{"compound": "β-silicon nitride", "system": "Ge-C pair (Ge_Si–C_Si), charge 0, Cs symmetry, local vibrational mode: the 4th highest of 4, in a phonon gap", "method": "r2SCAN", "remark": "its lab check passed, but had no case like this; may lie within the host's longitudinal optical band", "ν_harm [1/cm]": 767, "harmonic vibrational wavenumber after ¹²C → ¹³C isotopic substitution of the defect's C [1/cm]": 759}